| Compound | Case | Theory | Remark | Result |
|---|---|---|---|---|
| gaseous hexacarbonylchromium (Cr(CO)6) | C atom (bonded to O and Cr; one of 6 alike), free molecule | PBEsol ΔSCF on r²SCAN+rVV10 geometries | - | EB(C 1s) (E_vac = 0, calibrated to one experimental line) 293.56 eV; C 1s binding energy shift relative to C bonded to 4 H in gas-phase CH4 2.72 eV |
| gaseous 2,4-dimethyl-1,3-pentadiene (Hdmpd) | C atom (bonded to H and 2 C), free molecule | HSE06 ΔSCF on r²SCAN+rVV10 geometries | - | EB(C 1s) (E_vac = 0, calibrated to one experimental line) 289.83 eV; C 1s binding energy shift relative to C bonded to 4 H in gas-phase CH4 -1.01 eV |
| bare Mo(110) | C atom (in C2H2; bonded to H and C, and to 3 Mo of the surface; one of 2 alike) of reacted C2H4 (split into C2H2 (on Mo) and 2 × H (on Mo)), coverage 0.89 per nm² | r²SCAN ΔSCF on r²SCAN+rVV10 geometries | other products may be lower | binding energy of the C 1s photoemission line (zero at the Fermi level, calibrated using one measured line) 283.63 eV |
| Ir(111)-(2×2)-O (θ = 1/4, fcc sites) | C atom (in C14H17Ru; bonded to H, 2 C and Ru; one of 8 alike) of the adsorbed product of the step Ru(EtCp)2 → C14H17Ru* + H* (Ru(EtCp)2 dissociates at a C-H bond of an ethyl's CH3), surface coverage 0.98 nm⁻² | r²SCAN ΔSCF on r²SCAN+rVV10 geometries | its lab check passed, but had no case like this; the product may have lower forms; the hole is probably overscreened in this small cell; a charge-transfer final state, so the main line may lie higher | binding energy of the C 1s photoemission line (zero at the Fermi level, calibrated using one measured line) 284.07 eV |
| bare Si(100), with buckled dimers (p(2×2)) | C atom (in CH3; bonded to 3 H, and to Si of the surface) of reacted ZnMe2 (split into CH3Zn (on Si) and CH3 (on Si)), coverage 0.85 per nm² | HSE06 ΔSCF on r²SCAN+rVV10 geometries | its lab check passed, but had no case like this; other products may be lower | C 1s binding energy (referenced to the vacuum level of the adsorbate-free surface, calibrated to one measured line) 289.19 eV |
| clean AlN(10-10) | C atom (in C3H9Si; bonded to 3 H and Si; one of 2 alike) of the adsorbed product of the step SiMe3(NMe2) → SiMe3* + NMe2*, surface coverage 1.08 nm⁻² | r²SCAN ΔSCF on r²SCAN+rVV10 geometries | its lab check passed, but had no case like this; the product may have lower forms | C 1s binding energy (referenced to the vacuum level of the adsorbate-free surface, calibrated to one measured line) 288.69 eV |
| hydroxylated monoclinic HfO2(-111), with 2.3 terminal OH and 2.3 bridging OH per nm² | C atom (bonded to 3 H and C; one of 2 alike) of intact adsorbed AlMe2(OiPr), coverage 0.76 per nm² | HSE06 ΔSCF on r²SCAN+rVV10 geometries | its lab check passed, but had no case like this | C 1s binding energy (referenced to the vacuum level of the adsorbate-free surface, calibrated to one measured line) 289.38 eV |
| CoSi2(111) without adsorbates, its outer trilayer consisting of one Co plane between two Si planes | C atom (bonded to 3 H and Al; one of 2 alike) of intact adsorbed AlMe2Cl, surface coverage 0.91 nm⁻² | RPBE ΔSCF on r²SCAN+rVV10 geometries | its lab check passed, but had no case like this; at best metastable, as a reacted form is lower | binding energy of the C 1s photoemission line (zero at the Fermi level, calibrated using one measured line) 282.65 eV |
| gaseous tetrakis(ethylmethylamido)titanium (Ti(NEtMe)4) | C atom (bonded to 3 H and C; one of 4 alike), isolated molecule | HSE06 ΔSCF on r²SCAN+rVV10 geometries | - | EB(C 1s) (E_vac = 0, calibrated to one experimental line) 289.99 eV; C 1s binding energy shift relative to C bonded to 4 H in gas-phase CH4 -0.85 eV |
| (101)-oriented α-cristobalite SiO2 with a single-silanol surface concentration of 4.9 × 10¹⁴ cm⁻² | C atom (in C10H18HfNO; bonded to H, 2 C and Hf; one of 5 alike) of the adsorbed product of the step O-Hf(C5H5)(NMe2)2* + iPrOH → O-Hf(C5H5)(NMe2)(OiPr)* + HNMe2 (earlier: HfCp(NMe2)3 binds at O-H and loses NMe2 as HNMe2), surface coverage 0.61 nm⁻² | PBEsol ΔSCF on r²SCAN+rVV10 geometries | its lab check passed, but had no case like this; the product may have lower forms | C 1s binding energy (referenced to the vacuum level of the adsorbate-free surface, calibrated to one measured line) 290.24 eV |
| bare α-Al2O3(0001) | C atom (bonded to 3 H and Si; C-Si 1.85 Å) of intact adsorbed SiMe2(NMe2)2, coverage 0.73 per nm² | HSE06 ΔSCF on r²SCAN+rVV10 geometries | its lab check passed, but had no case like this; at best metastable, as a reacted form is lower | C 1s binding energy (referenced to the vacuum level of the adsorbate-free surface, calibrated to one measured line) 289.63 eV |
| SiO2 on the polar faces of 4H-SiC | mean line of the regular C atoms inside the 4H-SiC in a stack | HSE06 ΔSCF | one small model of the interface | EB(C 1s) relative to E_VBM(4H-SiC), calibrated to one measured peak 281.51 eV |